First-principles data

We ran r²SCAN on Zn4Te3Se (I-42m) and found that its change of the gap with temperature near 300 K at a fixed lattice, with r2SCAN's phonons is -0.292 meV/K.

When GaAlTeS (R3m) is calculated with r²SCAN, the change of the gap with temperature near 300 K at a fixed lattice, with r2SCAN's phonons is -0.496 meV/K.